[rev-vdW-DF2] MgPt9Al2 (space group P4/mmm), neutral Pt vacancy (site 1 of 4), 48-atom cell: electronic DOS in a window of about ±0.4 eV centered on the Fermi energy = 0.661 states/eV per atom